| formula | space group | system | theory | result |
|---|---|---|---|---|
| rhombohedral LiBiO2 | R-3m | - | HSE06 hybrid DFT | calculated E_g (direct) 3.51 eV |
| B2 MgHg | - | - | r2SCAN meta-GGA | magnetization M 0.00 μ_B/atom |
| tetragonal Ir3Zn | I4/mmm | (112) face | RPBE | RPBE energy barrier for dissociative chemisorption of N2(g) 2.47 eV; dissociation barrier of adsorbed N2 (RPBE) 2.70 eV; RPBE transition-state energy for N2 dissociation 2.47 eV; RPBE E_ads(N2, molecular) -0.23 eV; RPBE dissociative adsorption energy of N2 (adjacent fragments) 1.24 eV |
| Ca impurity in 700-nm-thick Ga17In19N36 with a doping density of 1 × 10¹⁸ cm⁻³ | - | - | HSE06 multiphonon and radiative capture in SRH statistics | log₁₀ of the Shockley-Read-Hall (SRH) carrier lifetime -9.06 s |
| monoclinic cesium lithium tungstate | Cc | - | r2SCAN meta-GGA | average volume per atom 20.6 Å³ per atom |
| rhombohedral Li11Ir7Pt4Ga22 | R-3m | - | r2SCAN meta-GGA | average volume per atom 14.1 Å³ per atom |
| Ti3B6H | R3 | - | r2SCAN meta-GGA | magnetization M 0.00 μ_B/atom |
| tetragonal CsPt2P2 | I4/mmm | - | DFT (PBE) | E_f -0.51 eV per atom |